Calculated properties

Formula; Space group; Method; Remark; Highest zone-center phonon [cm⁻¹]
strontium metavanadate; #12; vdW-DF3-opt2; "doubtful: it relaxed to a cell whose proportions differ from the given one's by over 8%; without LO-TO splitting"; 973